When an O atom (bonded to 4 Zn; 2.89 Å from the defect) at an O vacancy holding two H (charge 0; as two H on metals; the missing O was bonded to 2 Ga and 1 Zn; nearest metals Ga at 1.8 Å, Zn at 2.0 Å, Ga at 2.8 Å, Zn at 3.2 Å and Zn at 3.3 Å) in amorphous Ga-Zn oxide (Ga:Zn = 1:5) is calculated with r²SCAN (remark: not checked against measurements; a learned potential made the glass; includes a lasting rearrangement of the glass; with the core hole its sign may differ), the initial-state ΔBE(O 1s) vs. the O mean in the defect-free film is -0.46 eV and the defect-induced initial-state shift in the O 1s binding energy of the same atom is -0.22 eV. When an O atom (bonded to 2 In and 1 Ga; 3.15 Å from the defect) at an O vacancy holding one H (charge +1; as H on metal; the missing O was bonded to 3 In; nearest metals In at 2.1 Å, In at 2.2 Å, In at 2.9 Å, In at 3.7 Å and In at 3.7 Å) in a-In–Ga–Zn–O with cation ratio In:Ga:Zn = 4:1:1 is calculated with r²SCAN (remark: not checked against measurements; a learned potential made the glass; without the cell's charged background, about 0.2 eV higher per unit of positive charge; with the core hole its sign may differ), the initial-state ΔBE(O 1s) vs. the O mean in the defect-free film is -0.47 eV and the defect-induced initial-state shift in the O 1s binding energy of the same atom is -0.03 eV. When an O atom (bonded to 3 Ga; to 2 Ga without the defect; 3.96 Å from the defect) at an O vacancy holding one H (charge +1; as H on metal; the missing O was bonded to 3 Ga; nearest metals Ga at 1.8 Å, Ga at 2.0 Å, Ga at 2.1 Å, Ga at 3.1 Å and Ga at 3.6 Å) in amorphous In-Ga oxide (In:Ga = 1:5) is calculated with r²SCAN (remark: not checked against measurements; a learned potential made the glass; without the cell's charged background, about 0.2 eV higher per unit of positive charge; with the core hole its sign may differ), the initial-state ΔBE(O 1s) vs. the O mean in the defect-free film is -0.33 eV and the defect-induced initial-state shift in the O 1s binding energy of the same atom is 0.07 eV.